Calculated properties

YRh2Ga3 (No. 191) by MS2 (remark: doubtful: it includes the strain energy of another functional's geometry) => ΔH_f -0.79 eV per atom
VF2Cl2 (No. 13), at 3 GPa by PBEsol+DMFT => long-time d-shell moment in the paramagnet (maximum over sites) 1.037 μB, instantaneous d-shell moment (maximum over sites) 1.583 μB
Mg2In2Se5 (No. 164) by r2SCAN+D4 => atomic volume 25.7 Å³/atom
Ca2La2Zn (No. 63) by r2SCAN+SOC => theoretical band-gap energy 0.00 eV
boron nitride (BN) (No. 160) by vdW-DF-C09 => theoretical band-gap energy 5.27 eV; vs observed: BN (phase not stated): band gap = 5.9 eV (298 K)
Sc2Ag3 (I4/mmm) by GAM => atomic volume 20.7 Å³/atom
W2TiMoSi4 (No. 6) by SG4 => theoretical band-gap energy 0.00 eV
damiaoite (PtIn2), +2.25% uniaxial strain along [110] by rVV10 => lowest optical-branch frequency at the BZ center (negative for an imaginary mode) 115.9 cm⁻¹
antiperovskite tetramanganese nitride, +1% uniaxial strain along [001] by PET-OMat-S (machine-learned potential) => E_strained − E_unstrained 1.010 meV atom⁻¹, longitudinal stress in uniaxial tension (+) or compression (−) 3.186 GPa
Zr4CdGa (I422) by MACE-MPA-0 (machine-learned potential) => bulk modulus B_0 89 GPa
K2LiInBr2Cl4 (No. 1) by r2SCAN (remark: without LO-TO splitting) => maximum zone-center phonon frequency (no LO-TO splitting) 269 cm⁻¹
Fe3N (P6322) by PBEsol => magnetization M 1.44 μB per atom; vs observed: saturation moment per atom = 1.49 μB (ε, 298 K)
Al2B3P5 (No. 44) by SCAN (remark: doubtful: it includes the strain energy of another functional's geometry) => ΔH_f -0.40 eV per atom
Ag2ScAlO4 (No. 164), 1 + 1 superlattice by AM05 => electron band mass 0.48 m_0
SrCdAsI (No. 166) by HSE06+D3(BJ) => theoretical smallest direct gap 1.588 eV, hole effective mass (harmonic mean over directions) 0.330 m_0, arithmetic mean of the Voigt and Reuss shear moduli 17.23 GPa, Young's modulus E in the Hill approximation 43.53 GPa, elastic stiffness c11 69.18 GPa, elastic stiffness c12 22.59 GPa
FrLuSe2 (No. 194) by PBEsol => electron band mass 0.42 m_0